(001)-oriented chromium(II) fluoride surface (space group P2₁/c, No. 14), 4.7 Å film by DFT (PBE) -> E_surf 0.77 J/m^2
(001)-oriented orthorhombic strontium stannate surface (space group Pnma, No. 62), 11.6 Å film by DFT (PBE) -> E_surf 1.09 J/m^2